crystal & symmetry & case & theory & min. optical phonon freq. at Γ (imag. as negative) [cm⁻¹] \\
\hline
TlAgI2 & P4/mmm, #123 & - & MACE-MPA-0 (machine-learned potential) & -38.75 \\
cesium iodide (CsI) & Fm-3m, #225 & (001)-plane biaxial strain: -1.5% & LAK & 66.70 \\
GeSi3 & R3m, #160 & - & PET-OMAD-S (machine-learned potential) & 84.45 \\
Hg2MgTe3 & P3m1 & - & MACE-MPA-0 (machine-learned potential) & 22.96 \\
rubidium tetrachloroplatinate (Rb2PtCl4) & P4/mmm, #123 & keeping the Cs2PtCl4 lattice & PBEsol & 44.25 \\
Li3LaPSb & P3m1, #156 & - & SevenNet-0 (machine-learned potential) & 80.47 \\
Li6BiSbO8 & P2, #3 & - & MACE-MPA-0 (machine-learned potential) & 98.50 \\
CdHgSeTe & P3m1, #156 & - & PBE & 24.94 \\